gas-phase dissociative ionization e⁻ + SbMe2(NEtMe) → SbMe2⁺ + NEtMe + 2 e⁻; B2GP-PLYP-D3(BJ)//ωB97X-D3(BJ) (remark: not checked against measurements); 0 K thermochemical limit for the reaction 9.70 eV
GaN:Zn,W (12.5 and 4.17 cat%, respectively), layered hexagonal structure with the layers fixed flat, stress-free, one quasi-random Ga40Zn6W2N48 cell; LDA (remark: not checked against measurements); a 3.290 Å; c-axis lattice constant 4.700 Å
HfO2 in Pca21, Si on Hf's site next to a vacancy of O, charge -3, spin 1/2, on the O site with 3 Hf at a mean 2.10 Å, about C1 symmetry, nucleus: O with 1 Si at 1.79 Å and 2 Hf at 2.08 to 2.11 Å, 1.79 Å from the atom with the most spin; r2SCAN on HSE06 geometries (remark: the electron may be partly the host's own); e²qQ/h for ¹⁷O -3.16 MHz; site spin magnetisation (Voronoi-cell integration) 0.026 electrons
amorphous InGaZnO_x (In/Ga/Zn molar ratio 2/1/1), Zn atom (bonded to 5 O; to 4 O without the defect; 3.54 Å from the defect) at an O vacancy with one H 2.6 Å away (charge -1; as H on metal; the missing O was bonded to 2 In and 2 Zn; the metals nearest to the vacant site are Zn at 1.6 Å, In at 1.9 Å, In at 2.1 Å, Zn at 2.5 Å and Zn at 3.5 Å); LAK on r2SCAN geometries (remark: such values missed their lab check; a learned potential made the glass; metals trap two of the electrons, and in HSE06 such forms are almost never as stable as charge +1); C_Q (e²qQ/h) of ⁶⁷Zn 13.3 MHz
amorphous Ga-Zn oxide (Ga:Zn = 2:1), O atom (bonded to 2 Ga and 1 Zn; 2.87 Å from the defect) at interstitial H (charge -1; as H on metal; nearest metals Zn at 1.6 Å, Ga at 1.9 Å, Ga at 2.9 Å, Ga at 2.9 Å and Ga at 3.0 Å); r²SCAN (remark: such values missed their lab check; a learned potential made the glass; usually not the lowest form at this charge); ¹⁷O quadrupolar coupling constant C_Q 4.85 MHz; η_Q 0.58
amorphous In-Ga-Zn oxide (In:Ga:Zn = 3:1:1), O atom (of a hydroxyl; neighbours Ga at 2.07 Å (which has 5 O), Ga at 2.23 Å (6 O), In at 2.26 Å (6 O); H at 0.984 Å; 0.98 Å from the defect) at interstitial H (charge -1; as a hydroxyl; nearest metals Ga at 2.5 Å, In at 2.7 Å, Ga at 2.7 Å, In at 2.9 Å and Ga at 3.1 Å); HSE06 ΔSCF on r2SCAN geometries (remark: a learned potential made the glass; it may ionize in a larger cell; metals trap two of the electrons, and in HSE06 such forms are almost never as stable as charge +1; includes a lasting rearrangement of the glass; without the cell's charged background, about 0.2 eV higher per unit of positive charge); oxygen 1s core-level binding energy minus its mean value in the film without defects 1.26 eV
hexagonal La2O3 in P-3m1, N on O's site next to Y on La's site, charge 0, spin 1/2, on the O site with 6 La at a mean 2.73 Å, about Cs symmetry; r2SCAN on HSE06 geometries; summed spin population Σρ(La) 0.04 electrons; summed spin population Σρ(N) 0.88 electrons; summed spin population Σρ(O) 0.08 electrons; summed spin population Σρ(Y) 0.00 electrons
dissociation of adsorbed HCHO into adsorbed HCO and H on O-precovered Mo(110) (10.7 O atoms per nm²), 1.12 nm² cell; harmonic transition-state theory on rev-vdW-DF2 (remark: this method missed its lab check on clean surfaces' barriers; the layer has a lower arrangement that the search missed); log10 of the forward rate constant in s⁻¹ at 200 °C 5.2; log10 of the forward rate constant in s⁻¹ at 300 °C 6.6; log10 of the forward rate constant in s⁻¹ at 400 °C 7.6